{"compound": "beta-Si3N4", "space_group": "P63/m", "system": "C on Si's site next to Hf on Si's site, charge -2, C1 symmetry", "method": "RPBE at r2SCAN's lattice", "bond length C-N (the shortest at the defect) [Å]": 1.314}